First-principles data

We ran MACE-MPA-0 (machine-learned potential) on trigonal Hg3S2Se in P3m1 and found that its elastic constant C44 is 11.57 GPa, its Poisson's ratio (Hill average) is 0.360, its longitudinal speed of sound in a polycrystal is 2.940 km/s, its transverse speed of sound in a polycrystal is 1.375 km/s and its elastic Debye temperature is 151.0 K. We ran bond-order (force field) on wurtzite CdTe in P63mc (started as wurtzite) and found that its elastic constant C44 is 14.09 GPa, its Poisson's ratio (Hill average) is 0.313, its longitudinal speed of sound in a polycrystal is 3.151 km/s, its transverse speed of sound in a polycrystal is 1.644 km/s and its elastic Debye temperature is 168.8 K. Measurements on CdTe (zinc blende, F-43m) find a Debye temperature of 163 K (from elastic constants). Measurements on CdTe (zincblende, F-43m) find a Poisson's ratio of 0.41, a longitudinal speed of sound of 3.4 km/s (300 K) and a transverse speed of sound of 1.7 km/s (300 K). We ran MACE-MPA-0 (machine-learned potential) on Al2InGaS6 in R3 and found that its elastic constant C44 is 26.30 GPa, its Poisson's ratio (Hill average) is 0.328, its longitudinal speed of sound in a polycrystal is 5.894 km/s, its transverse speed of sound in a polycrystal is 2.982 km/s and its elastic Debye temperature is 373.1 K. We ran rev-vdW-DF2 on cubic IrAl in Pm-3m (lattice parameters set to NiAl values) and found that its elastic constant C44 is 209.1 GPa, its Poisson's ratio (Hill average) is 0.326, its longitudinal speed of sound in a polycrystal is 6.452 km/s, its transverse speed of sound in a polycrystal is 3.277 km/s and its elastic Debye temperature is 478.6 K. We ran MACE-MPA-0 (machine-learned potential) on rhombohedral Zr2CoAuSn2 in R3m and found that its elastic constant C44 is 59.44 GPa, its Poisson's ratio (Hill average) is 0.305, its longitudinal speed of sound in a polycrystal is 4.710 km/s, its transverse speed of sound in a polycrystal is 2.496 km/s and its elastic Debye temperature is 300.5 K. When rock-salt ZrC is calculated with DFT-PBE, the elastic constant C44 is 153.8 GPa. When ZrC (Fm-3m) is measured, the C44 is 159.3 GPa (rock salt, single crystal). When MgPbAs2 in P3m1 is calculated with PET-OMAD-S (machine-learned potential), the elastic constant C44 is 13.13 GPa, the Poisson's ratio (Hill average) is 0.333, the longitudinal speed of sound in a polycrystal is 3.288 km/s, the transverse speed of sound in a polycrystal is 1.646 km/s and the elastic Debye temperature is 179.1 K. When tetragonal Ga3As2P in I-4m2 is calculated with PET-OMAD-S+D3(BJ) (machine-learned potential), the elastic constant C44 is 51.49 GPa, the Poisson's ratio (Hill average) is 0.278, the Vickers hardness (empirical estimate) is 5.869 GPa, the longitudinal speed of sound in a polycrystal is 4.975 km/s, the transverse speed of sound in a polycrystal is 2.759 km/s and the elastic Debye temperature is 330.9 K. When S in P3121 is calculated with DFT (LDA) (remark: doubtful: it relaxed to a cell whose proportions differ from the given one's by over 8%), the elastic constant C44 is 27.33 GPa and the Poisson's ratio (Hill average) is 0.272. When S (amorphous, glassy) is measured, the Poisson's ratio is 0.379 (273 K). When cubic Li2AgAl in F-43m is calculated with DFT-PBEsol, the elastic constant C44 is 52.12 GPa, the Poisson's ratio (Hill average) is 0.268, the longitudinal speed of sound in a polycrystal is 4.856 km/s, the transverse speed of sound in a polycrystal is 2.736 km/s and the elastic Debye temperature is 366.7 K. We ran MACE-MPA-0+D3(BJ) (machine-learned potential) on Mg2TiGeO6 in R3 and found that its elastic constant C44 is 77.02 GPa, its Poisson's ratio (Hill average) is 0.274, its longitudinal speed of sound in a polycrystal is 8.068 km/s, its transverse speed of sound in a polycrystal is 4.502 km/s and its elastic Debye temperature is 690.1 K. When δ-TaN in Fm-3m is calculated with DFT-PBEsol, the elastic constant C44 is 65.03 GPa, the Poisson's ratio (Hill average) is 0.337, the longitudinal speed of sound in a polycrystal is 5.884 km/s, the transverse speed of sound in a polycrystal is 2.916 km/s and the elastic Debye temperature is 445.3 K.